Within DFT (PBEsol), diffusion of the pair of substitutional Mn and a vacancy on Si sites along the (131) twin boundary in C54 TiSi2 (axes ordered a < b < c) (remark: not checked against measurements) is found to have a defect formation energy at the boundary minus that of the same defect in bulk TiSi$_{2}$ of -1.86 eV.